DFT results

Compound	Symmetry	Functional	Incompressibility [GPa]
Al4 Cd1 O8 Zn1	F-43m	MACE-MPA-0 (machine-learned potential)	175